First-principles data

At the rev-vdW-DF2 level, the band of the O-H stretch of weakly hydrogen-bonded OH bonded to Si (the lower in wavenumber of 2 such; one mode per cell) at the reacting site before the step Ga-O-H* + HfCl4 → Ga-O-HfCl3* + HCl (earlier: GaMe3 binds at O-H and loses Me as CH4, then H2O replaces the grafted group's Me with OH, releasing CH4 (twice)) on α-cristobalite SiO2(101) with a single-silanol density of 4.9 nm⁻² (slab model with a cell area of 1.6 nm²) (remark: not checked against measurements) shows an infrared intensity (per cell, field normal to the surface) of 16 km/mol.